Simulation summary

Q: What does RPBE-D3(0) on r2SCAN+rVV10 geometries give for one Kr atom on unsupported pristine single-layer graphene (at the top of the permeation barrier) (remark: bonds of the sheet break open)?
A: The size of the largest atomic moment that opposes the main one (in its PAW sphere) is 0.17 μB and the size of the largest atomic moment (in its PAW sphere) is 0.48 μB.